Simulation summary

When CoO (#194) is calculated with HSE06, the maximum local magnetic moment is 2.58 Bohr magnetons, the saturation magnetic polarisation J_s is 0.00 T and the energy of the lowest non-ferromagnetic order relative to the ferromagnetic state is -92 meV per magnetic atom. In the lab, CoO (Fm-3m) shows an ordered moment of 3.8 μB (for Co, bulk).
When Cr2NbWO8 (#3) is calculated with r2SCAN, the maximum local magnetic moment is 2.57 Bohr magnetons, the saturation magnetic polarisation J_s is 0.64 T, the abs((N_↑ − N_↓)/(N_↑ + N_↓)) at E_F is 100 % and the energy of the lowest non-ferromagnetic order relative to the ferromagnetic state is 23 meV per magnetic atom.